Computed values

Compound; Symmetry; Case; Theory; Remark; Result
GaN; -; defect pair of manganese on the gallium site and sulfur on the nitrogen site, charge 0, spin 5/2, about Cs symmetry, nucleus: S with 3 Ga at 2.23 to 2.25 Å and 1 Mn at 2.33 Å, part of the defect, 2.33 Å from the atom with the most spin; DD-PBE0 on HSE06 geometries; -; "e²Qq/h of ³³S 7.65 MHz; net unpaired spin inside the atomic Voronoi polyhedron 0.077 electrons"
4H-SiC; P63mc; S on C's site next to vanadium (V, which isn't a vacancy) on Si's site, 4H polytype, charge 0, spin 3/2, on the quasi-cubic site of C and the quasi-cubic site of Si, about Cs symmetry, nucleus: S with 3 Si at 2.17 Å and 1 V at 2.30 Å, part of the defect, 2.3 Å from the atom with the most spin; PBEsol on HSE06 geometries; -; "e²Qq/h of ³³S 6.35 MHz; net unpaired spin inside the atomic Voronoi polyhedron 0.089 electrons"
GaAs; -; defect pair of sulfur on the arsenic site and a gallium monovacancy, charge -1, spin 1/2, about Cs symmetry, nucleus: S with 3 Ga at 2.37 Å, part of the defect, 3.93 Å from the atom with the most spin; PBEsol on HSE06 geometries; -; "e²Qq/h of ³³S 19.2 MHz; net unpaired spin inside the atomic Voronoi polyhedron 0.005 electrons"
monoclinic HfO2; P21/c; Ba on Hf's site next to S on O's site, charge -1, spin 1/2, on the O site with 3 Hf at a mean 2.08 Å, about C1 symmetry, nucleus: S with 2 O at 2.31 to 2.54 Å, 3 Hf at 2.45 to 2.71 Å and 1 Ba at 2.97 Å, part of the defect and with the most spin; hybrid DFT (HSE06); this charge is never the stable one; "e²Qq/h of ³³S -30.1 MHz; quadrupolar asymmetry parameter ηQ 0.11; net unpaired spin inside the atomic Voronoi polyhedron 0.567 electrons; site-projected net spin of s character (PAW sphere) 0.015 electrons; p-orbital spin population in the atom's PAW sphere 0.372 electrons; Nd↑ − Nd↓ in the atom's PAW sphere 0.004 electrons"